DFT results

ordered GeSe₀.₅Te₀.₅ (space group Pm)
functional: r2SCAN+rVV10
mean nearest-neighbour (NN) distance of selenium for a coordination number of 3: 2.592 Å

HfTiSe3 (space group P21/m)
functional: DFT (PBEsol)
mean nearest-neighbour (NN) distance of selenium for a coordination number of 3: 2.600 Å